Computed values

Zr substituting for C in 4H-SiC (4H polytype, quasi-cubic (k) C site, charge +2, Zr relaxed off the site, no free-carrier scattering, 1e20 defects/cm³, averaged over directions) was studied in PBEsol (partly with r²SCAN force constants) + T-matrix and Boltzmann transport (remark: the same calculation in r2SCAN missed its lab check on dopants that give free carriers; the defect's scattering is probably a little low; from a small supercell, whose images affect the defect strongly), where its lattice thermal conductivity at 200 K equals 167 W/(m K), its lattice thermal conductivity at 400 K equals 85.6 W/(m K) and its lattice thermal conductivity at 600 K equals 63.4 W/(m K). Within ωB97M-V//r²SCAN+rVV10, a neutral P atom on As's site in clean GaAs(001)-(2×4)β2 (2.55 nm² cell) (remark: r2SCAN+rVV10 missed its lab check) is found to have a segregation energy from the seventh atomic layer to the top atomic layer (negative if favourable) of 0.26 eV, a segregation energy from the seventh atomic layer to the third atomic layer (a fourfold site) (negative if favourable) of -0.07 eV, a segregation energy from the seventh atomic layer to the third atomic layer (a threefold site next to one anion) (negative if favourable) of 0.28 eV and a segregation energy from the seventh atomic layer to the fifth atomic layer (negative if favourable) of -0.03 eV. the reaction SiH2I* → SiH2* + I* on Si-terminated IrSi(011) (axes b < a < c) was studied in harmonic transition-state theory on r²SCAN+rVV10//rev-vdW-DF2 (remark: the same calculation in rev-vdW-DF2 missed its lab check on barriers), where its log10 of the forward rate constant in s⁻¹ (200 °C) equals 11.3, its log10 of the forward rate constant in s⁻¹ (300 °C) equals 11.5, its log10 of the forward rate constant in s⁻¹ (400 °C) equals 11.7 and its log10 of the backward rate constant in s⁻¹ (300 °C, per site at unit coverages) equals 9.4. Within RPBE//r²SCAN+rVV10, initially bare Si(100), with buckled dimers (p(2×2)), after adsorbing 6.8 Br per nm² (1.18 nm² cell) (remark: r2SCAN+rVV10 missed its lab check on level shifts) is found to have a shift of the vacuum level from the unmodified surface (against the potential deep in the slab) of 0.40 eV.